Within hybrid DFT (HSE06), monoclinic Zn4SiGeO8 (C2/m) is found to have a strong optical absorption onset E_onset at 10 μm⁻¹ of 5.599 eV, a 589 nm reflectivity of 8.449 %, a refractive index n (λ = 589 nm) of 1.820, a k at 589 nm of 0.000, a refractive index n (λ = 193 nm) of 2.016 and a k at 193 nm of 0.236.

Within hybrid DFT (HSE06), monoclinic Y2ZnSnO6 (C2/m) (pressurized to 5 GPa) is found to have a strong optical absorption onset E_onset at 10 μm⁻¹ of 6.238 eV, a 589 nm reflectivity of 10.67 %, a refractive index n (λ = 589 nm) of 1.970, a k at 589 nm of 0.000, a refractive index n (λ = 193 nm) of 2.547 and a k at 193 nm of 0.210.

cubic NaCaAs (F-43m) (lattice parameters set to NaCaP values) was studied in hybrid DFT (HSE06), where its strong optical absorption onset E_onset at 10 μm⁻¹ equals 2.810 eV, its 589 nm reflectivity equals 20.60 %, its refractive index n (λ = 589 nm) equals 2.662, its k at 589 nm equals 0.000, its refractive index n (λ = 193 nm) equals 1.384 and its k at 193 nm equals 1.441.

Within r2SCAN+D3(BJ), rhombohedral La2PbI2 (R-3m) (-1% (001) biaxial strain) is found to have a strong optical absorption onset E_onset at 10 μm⁻¹ of 0.704 eV, a 589 nm reflectivity of 24.54 %, a refractive index n (λ = 589 nm) of 2.610, a k at 589 nm of 0.896, a refractive index n (λ = 193 nm) of 1.546 and a k at 193 nm of 1.793.